Computed values

Q: What does r2SCAN+rVV10 give for initially bare Au(100), after adsorbing 5.9 S per nm² (1.34 nm² cell) (remark: a rebuilt layer, which a real surface needn't reach; from a provisional projection)?
A: The initial mean ICOHP of intact Au–Au backbonds, surface Au later bonded to 1 added S is -0.69 eV and the average back-bond ICOHP to Au after surface modification (unbroken bonds, surface Au with 1 added S) is -0.64 eV.

Task: estimate the HSE06 result for substitutional technetium on the zirconium site in m-zirconia (charge -1, spin 1, about C1 symmetry, nucleus: Tc with 6 O at 2.00 to 2.22 Å, part of the defect and with the most spin) (remark: transition-metal guests' couplings missed their lab check; the orbital term is left out, and may be large).
Answer: ⁹⁹Tc HFC tensor principal component closest to zero -197 MHz, ⁹⁹Tc hyperfine A-tensor eigenvalue with the middle absolute value -391 MHz, largest-magnitude principal value of the ⁹⁹Tc hyperfine tensor -461 MHz and core-polarization correction to a_iso(⁹⁹Tc) -78.3 MHz

Task: estimate the RPBE//rev-vdW-DF2 result for the reaction SiClN(C(CH3)(NCH3))(CH3)* → Me-amd* + SiCl* on Sc/Si-terminated ScSi(010) (axes c < a < b) (Me-amd: N,N'-dimethylacetamidinate) (remark: the barrier may be far too high, as the path may not begin at the reactant's lowest pose).
Answer: activation energy from the adsorbed reactant 0.24 eV

Task: estimate the r2SCAN + T-matrix and Boltzmann transport result for substitutional iron on the boron site in zinc-blende boron nitride (1 × 10^20 defects per cm^3, each with charge -2 and 3 unpaired electrons, no phonon scattering by free carriers) (remark: this method missed its lab check on dopants that give free carriers; the defect's scattering is probably a little low; leaves out scattering by the defect's spin or reorientation).
Answer: 300 K lattice thermal conductivity with phonon MFPs boundary-limited to 20 nm 52.7 W m⁻¹ K⁻¹, 300 K lattice thermal conductivity with phonon MFPs boundary-limited to 100 nm 121 W m⁻¹ K⁻¹ and 300 K lattice thermal conductivity with phonon MFPs boundary-limited to 1000 nm 203 W m⁻¹ K⁻¹

Task: estimate the RPBE at r2SCAN's lattice result for Si on C's site next to interstitial C in C in Fd-3m (charge +1, C1 but nearly Cs symmetry, local vibrational mode: the highest of 3, mainly a stretch of C-C).
Answer: harmonic wavenumber 1876 1/cm

Task: estimate the r2SCAN+rVV10 result for the etch step SF6(g) → F (on 1 Hf) + SF5 (on 1 Hf and 1 O) (SF6 breaking its S-F bond) on bare a-HfO2 (1.19 nm² slab cell) (remark: one patch of a glass that a learned potential made).
Answer: F-S separation at the saddle point (bond broken in the reaction) 2.56 angstrom and ω_imag at the TS, lower bound on its absolute value 49 1/cm

Task: estimate the PBEsol result for randomly distributed substitutional Co on Cu sites in copper dialuminide (CuAl2) in I4/mcm, tetragonal (36% of Cu sites, equivalent to 11.9 per 100 total lattice sites).
Answer: density 4.57 g/cm^3 and volume dilatation referred to a perfect lattice of as many sites (uncertain by no less than 0.5 percentage points) -3.1 %

Q: What does LAK on r2SCAN geometries give for an O atom (bonded to 2 Ga and 1 Zn; 3.24 Å from the defect) at interstitial H (charge -1; as a hydroxyl; nearest metals Zn at 2.4 Å, In at 2.6 Å, Ga at 2.6 Å, Ga at 2.6 Å and Zn at 2.7 Å) in amorphous InGaZnO_x (In/Ga/Zn molar ratio 1/3/6) (remark: such values missed their lab check; a learned potential made the glass; metals trap two of the electrons, and in HSE06 such forms are almost never as stable as charge +1)?
A: The ¹⁷O QCC (C_Q) is 5.20 MHz.

Task: estimate the HSE06 result for S on As's site next to a vacancy of Ga in zinc-blende GaAs in F-43m (charge -1, spin 1/2, about Cs symmetry, nucleus: S with 3 Ga at 2.37 Å, part of the defect, 3.93 Å from the atom with the most spin) (remark: the isotropic part lacks core polarization).
Answer: isotropic ³³S hyperfine constant -0.59 MHz and dipolar part T of the ³³S hyperfine tensor (A∥ = A_iso + 2T) 0.32 MHz

Task: estimate the optB86b-vdW on r2SCAN geometries result for dissolved Rh in TiSi in Pnma (rich limits set by the pure elements or spontaneous vacancies, ignoring other compounds) (remark: the same calculation in r2SCAN missed its lab check; this route is in doubt).
Answer: activation energy for Si-vacancy-mediated diffusion at equilibrium under Ti-rich conditions, referenced to the most stable site 3.09 eV and Si-rich equilibrium activation enthalpy of diffusion via V_Si, with its most stable site as the zero of energy 5.80 eV

Q: What does TASK on r2SCAN+rVV10 geometries give for a shorted capacitor of polar (Pca21) ZrO2 (001) between Mo(110) electrodes (8 cation planes thick, bcc Mo strained to fit the film, abrupt single-domain model, polarization counted from cubic fluorite, with 1/2 N added for each outermost cation at its top interface, polarized toward the top interface) (remark: not checked against measurements)?
A: The n-type Schottky barrier shift at the top interface with respect to the stoichiometric case is -0.64 eV.

Task: estimate the r2SCAN ΔSCF on r2SCAN+rVV10 geometries result for a surface F atom (bonded to Si, and to Al of the adsorbate; level with the adsorbate-free surface's top heavy atom) beside intact adsorbed AlMe2Cl on β-Si3N4(0001) with 6.0 F and 6.0 NH per nm² (coverage 0.67 per nm²) (remark: its lab check passed, but had no case like this).
Answer: EB(F 1s) (adsorbate-free surface E_vac = 0, calibrated to one experimental line) 693.00 eV

Q: What does HSE06 give for near-interfacial O_i defect in an a-La2O3/a-SiO2 stack (in amorphous La2O3, 3.2 Å away from interface 1, relaxed coordination 4 × La + 1 × O in charge state +2 and 4 × La in charge state -2) (remark: one site in one model; the defect moves or rebonds away from this site)?
A: The net spin moment, q = +1 is 1 μ_B, the length of the shortest bond formed by the O atom, with La, charge state +1 is 2.374 angstrom, the partial charge of the oxygen atom from intrinsic atomic orbitals, charge state +1 is -0.61 e and the largest local magnetic moment by Hirshfeld analysis, on O, charge state +1 is 0.48 μ_B.

Task: estimate the harmonic transition-state theory on r2SCAN+rVV10//rev-vdW-DF2 result for the reaction H2O* + O* → 2 OH* on Si/Ti-terminated C54-TiSi2(131) (axes a < b < c) (remark: the same calculation in rev-vdW-DF2 missed its lab check on barriers).
Answer: 200 °C forward rate constant per site at unit coverages, log10(k/s⁻¹) 8.1, 300 °C forward rate constant per site at unit coverages, log10(k/s⁻¹) 8.8, 400 °C forward rate constant per site at unit coverages, log10(k/s⁻¹) 9.3 and log10 of the reverse rate constant in s⁻¹ at 300 °C, per site at unit coverages 8.0

Q: What does rev-vdW-DF2 give for the reaction 1/2 Co2(CO)8(g) + 4 N2O(g) → Co(s) + 4 CO2(g) + 4 N2(g) (remark: this method missed its lab check, putting depositions too far uphill)?
A: The electronic contribution to the reaction energy is -10.66 eV, the free energy of reaction, ΔGr, at 200 °C and a partial pressure of 1 bar for each gas is -12.98 eV, the free energy of reaction, ΔGr, at 300 °C and a partial pressure of 1 bar for each gas is -13.43 eV and the free energy of reaction, ΔGr, at 400 °C and a partial pressure of 1 bar for each gas is -13.89 eV.

Q: What does B3LYP-D4/C-PCM with no outer waters give for the water-solvated [Sr(C5H7O2)(OH)(H2O)5] complex (distorted dodecahedral, singlet, ligand bound by 2 carbonyl O; ligand, in any protonation state: acetylacetonate)?
A: The O-H bond distance (most positive H) is 0.969 angstrom, the zero-point energy is 625.4 kJ mol⁻¹ and the co-ordination number of the strontium centre is 8.

Task: estimate the HISS result for missing O atom with S added, near the boundary of amorphous HfO2 on amorphous InGa3Zn2O8 (at a depth of 0.2 Å in amorphous HfO2 from interface 1) (remark: one site in one model; includes a wider rearrangement of the stack; a lower structure may be missing; the passivant doesn't stay bonded at the defect; an unsure charge correction; not checked against measurements).
Answer: binding energy with respect to atomic S (positive = exothermic binding) at EF = EV of amorphous InGa3Zn2O8 14.92 eV and Eb(S) at EF = midgap of a-InGa3Zn2O8 (vs. free S atom, Eb > 0 means bound) 7.30 eV

Task: estimate the rev-vdW-DF2 result for the reaction Mo(PhEt)2* → Mo(PhEt)* + PhEt* on Mo(110) precovered with 1.1 PhEt per nm² (1.75 nm² cell, PhEt: ethylbenzene) (remark: this method missed its lab check on clean surfaces' barriers; the clean surface's value is doubtful; only an estimate, as no saddle converged).
Answer: transition-state destabilisation relative to the clean surface, both energies referenced to the gas (positive = less stable) 0.41 eV

Q: What does rev-vdW-DF2 give for an ordered monolayer of the sulfonic acid C8H18O3S (R-SO3H → RSO3* + ½ H2, R = octyl) on unmodified nickel (111) (molecular coverage 3.85 nm⁻², 1 per periodic cell) (remark: this kind of calculation missed its lab check; such tilts were far too large)?
A: The cant angle of the chains from the surface normal is 50 deg.

Task: estimate the r2SCAN on HSE06 geometries result for substitutional rhodium on the gallium site in IGZO (InGaZnO4) in P2/m, monoclinic (Ga and Zn ordered in rows, charge 0, spin 1, about Cs symmetry, nucleus: Ga with 5 O at 1.87 to 2.19 Å, 3.35 Å from the atom with the most spin, mean of 2 alike) (remark: the isotropic part lacks core polarization; in a test radical the isotropic part was over 25% off the all-electron value).
Answer: isotropic hf interaction constant a of ⁶⁹Ga 25.4 MHz and axial hyperfine coupling constant b of ⁶⁹Ga (with A∥ = a + 2b) 1.78 MHz

Task: estimate the r2SCAN ΔSCF on r2SCAN+rVV10 geometries result for a C atom (in C8H24N4Ta; bonded to 3 H and N; one of 8 alike) of the adsorbed product of the step O-H* + Ta(NMe2)5 → O-Ta(NMe2)4* + HNMe2 on hydroxylated (111)-oriented slab of bixbyite In2O3 with 3.4 bridged OH groups per nm² (surface coverage 0.56 nm⁻²) (remark: its lab check passed, but had no case like this; the product may have lower forms).
Answer: EB(C 1s) (adsorbate-free surface E_vac = 0, calibrated to one experimental line) 290.18 eV

Task: estimate the PBEsol result for an ordered alloy with B substituting for 1 of 8 In atoms in indium phosphide (InP) in F-43m, cubic (electrically neutral F-43m cell of In7BP8, tensile test along [111], fully relaxed apart from the imposed strain) (remark: the structure may change to another form before the highest stress).
Answer: σ_true (tension, ε = 21.9%) 10.7 GPa and σ_true (tension, ε = 24.4%) 10.4 GPa

Q: What does harmonic transition-state theory on RPBE//rev-vdW-DF2 give for the reaction HF* → F* + H* on Ru/Si-terminated CsCl-type RuSi(110) precovered with 10.3 F per nm² (slab cell with a surface area of 0.97 nm²) (remark: the layer has a lower arrangement that the search missed; the barrier may be too high, as the path starts above the reactants' lowest state; the surface itself rearranges; counts from the reactant's rearranged layer; the top may be too high, as its layer is in a higher form than the reactant's; the search may have missed a lower arrangement of the layer; may include a further rebuilding of the surface; the layer is metastable; a lower path, on which other bonds change too, may exist)?
A: The log10(reaction probability per collision from the gas) at 300 °C, site blocking by the layer ignored is -17.7.

Q: What does r2SCAN ΔSCF give for a Ga atom (neighbours O at 1.82, 1.83, 1.86 and 1.88 Å; nearest metal Ga at 2.82 Å; 1.96 Å from the defect) at an O vacancy (charge +2; the missing O was bonded to 3 Ga; nearest metals Ga at 2.0 Å, Ga at 2.1 Å, Ga at 2.7 Å, Ga at 2.7 Å and Zn at 3.2 Å) in amorphous Ga-Zn-O with Ga:Zn = 5:1 (remark: not checked against measurements; a learned potential made the glass; without the cell's charged background, about 0.2 eV higher per unit of positive charge)?
A: The ΔBE(Ga 2p) relative to the Ga mean in the defect-free film is 0.23 eV.

Task: estimate the r2SCAN+rVV10 with HSE06 band edges result for substitutional carbon on the aluminum site in ordered AlSb0.75As0.25 in P-43m, cubic (atomically ordered alloy) (remark: this method missed its lab check on levels).
Answer: zero-phonon energy for hole capture at a centre of charge 0 0.75 eV, Franck-Condon shift dFC for capture of a hole by a center of charge 0 0.11 eV, mean phonon energy of the q → q + 1 hole-capture transition with q = 0 28 meV, Huang–Rhys factor (lower bound) for hole capture in the 0 charge state 4.0, classical barrier for nonradiative hole capture in charge state 0 0.91 eV and FWHM at 300 K of the luminescence from hole capture by a centre of charge 0 0.19 eV

Task: estimate the HSE06-D3(BJ)//r2SCAN+rVV10 result for the etch step *Sn + *OH + HF(g) + HF(g) → *Sn-F + HF(g) + H2O(g) (HF turning OH into H2O, with a second HF as the proton's relay) on hydroxylated rutile SnO2(110), with 4.7 terminal OH and 4.7 bridging OH per nm² (A_cell = 1.29 nm²) (remark: sensitive to the slab's thickness).
Answer: calculated initial thin-slab band gap including surface states 3.36 eV, position of the slab's highest filled level prior to reaction, with the vacuum level set to zero -8.41 eV, slab LUMO energy vs. vacuum before the reaction step -5.05 eV, calculated thin-slab bandgap (transition state, surface states included) 3.34 eV, calculated electronic band gap of the thin slab model at the end of the step, including surface states, with any evolved gas removed 3.33 eV and highest occupied energy level of the slab relative to vacuum after the reaction step and removal of any gaseous product -8.59 eV

Task: estimate the LDA result for a bilayer of ZrSSe (Se-Zr-S from the bottom) on HfSe2 sliding from AbC AbC to AbC BcA stacking (sites lettered from the bottom, anions in capitals, strained to a common lattice) (remark: not checked against measurements; rough, as the gap is nearly or fully closed).
Answer: change in the electrostatic potential discontinuity, top-side minus bottom-side vacuum 28.3 mV, out-of-plane 2D switchable polarisation (magnitude of ΔPz/2) 0.125 pC/m, energy barrier for sliding out of AbC AbC stacking 50.86 meV per unit cell, areal energy barrier to sliding, leaving the AbC AbC stacking configuration 4.370 meV/Å^2, Eb for sliding from AbC BcA stacking 0.97 meV per unit cell and peak sliding shear stress from the AbC AbC stacking configuration 741 MPa

Q: What does PBEsol give for randomly distributed substitutional B on N sites in titanium nitride (TiN) in Fm-3m, cubic (24% of N sites, equivalent to 12.0 per 100 total lattice sites)?
A: The density is 5.23 g/cm^3 and the volume dilatation referred to a perfect lattice of as many sites (uncertain by no less than 0.5 percentage points) is 4.0 %.

Q: What does r2SCAN ΔSCF on r2SCAN+rVV10 geometries give for a surface Pt atom (bonded to 9 Pt, and to O of the adsorbate; level with the adsorbate-free surface's top heavy atom; one of 2 alike) beside the adsorbed product of the step OMe* → H2C=O* + H* (earlier: OMe is adsorbed alone) on Pt(111) (clean surface) (surface coverage 0.94 nm⁻²) (remark: the program warned about the relaxation's electronic state; the product may have lower forms)?
A: The Pt 4f7/2 binding energy (referenced to the Fermi level, calibrated to one measured line) is 71.08 eV, the binding energy offset of the platinum 4f7/2 photoemission peak from the substrate's own peak is 0.02 eV, the initial-state part of BE(Pt 4f7/2) − BE(substrate Pt 4f7/2) is -0.05 eV and the final-state term of ΔEB(Pt 4f7/2) relative to the substrate peak is 0.07 eV.

Task: estimate the rev-vdW-DF2 result for the reaction SiBr2Cl* → SiBrCl* + Br* on Si-terminated Mo5Si3(110) (remark: this method missed its lab check; the saddle has no imaginary mode on a rigid slab; the saddle is mainly another motion than the bond's breaking).
Answer: activation energy from the adsorbed reactant 0.20 eV

Task: estimate the r2SCAN-D4//rev-vdW-DF2 result for the sublimation 1/2 Al2(C8H15N2)2(Et)4(s) → AlC12H25N2(g) (C8H15N2 has SMILES CCC(C)N=C1CCC[N-]1) (molecular crystal, space group P21/c, 2 formula units per primitive cell) (remark: the same calculation in rev-vdW-DF2 missed its lab check on differences between like compounds).
Answer: molar enthalpy of sublimation at T = 298 K 125.9 kJ mol⁻¹

Task: estimate the PBEsol on r2SCAN+rVV10 geometries result for a short-circuited Ru(0001)/wurtzite Al0.67Sc0.33N(0001)/Ru(0001) capacitor (8 cation planes thick, ordered alloy with zigzag chains of the rarer cation, hcp Ru strained to fit the film, abrupt single-domain model, with 2/3 N added for each outermost cation at its top interface, polarized toward the top interface) (remark: not checked against measurements).
Answer: out-of-plane electric field in the film (negative when opposite to the polarization) 3.7 MV/cm